DFT results

## orthorhombic InS
AM05 results
remark: doubtful: it includes the strain energy of another functional's geometry
formation energy from the elements: -0.47 eV/atom
measured: formation enthalpy = -33 kcal/mol, or -0.716 eV/atom (298 K)

## N2Te3O (Cc)
r²SCAN+D3(BJ) results
formation energy from the elements: 0.38 eV/atom

## Zn3Cd2SSe4 (R3m)
PBEsol results
formation energy from the elements: -0.63 eV/atom

## MnZrSr2O6 (Fm-3m)
HSE06 results
remark: not the ground state
formation energy from the elements: -2.86 eV/atom

## K2GeBr4 (C2/m)
rev-vdW-DF2 results
formation energy from the elements: -1.56 eV/atom

## IrRb4O4 (C2/m)
LDA results
remark: doubtful: it includes the strain energy of another functional's geometry
formation energy from the elements: -1.42 eV/atom

## TaAu3Se2Te2 (Cmm2)
PBEsol results
formation energy from the elements: -0.24 eV/atom

## La5LiS8 (I-4)
PBEsol results
formation energy from the elements: -2.16 eV/atom

## Sn3HfS8 (R-3m)
optB86b-vdW results
remark: doubtful: it includes the strain energy of another functional's geometry
formation energy from the elements: -0.81 eV/atom

## NaKSiF6 (P312)
r²SCAN+SOC results
formation energy from the elements: -3.36 eV/atom

## MgTi2B6 (P6/mmm)
r2SCAN results
formation energy from the elements: -0.76 eV/atom

## AlCs2H5 (P4/mmm)
RPA@r²SCAN results
formation energy from the elements: -0.33 eV/atom

## Ge2SSe2Te (P3m1)
r2SCAN results
remark: doubtful: it includes the strain energy of another functional's geometry
formation energy from the elements: -0.07 eV/atom

## AgRb3Cs2O2Te (Pmm2)
MACE-MPA-0 (machine-learned potential) results
formation energy from the elements: -1.02 eV/atom

## InAu2Zr (Pmmm)
PBEsol results
formation energy from the elements: -0.43 eV/atom

## HgMn3S2Te2 (P3m1)
r2SCAN results
remark: not the ground state
formation energy from the elements: -0.62 eV/atom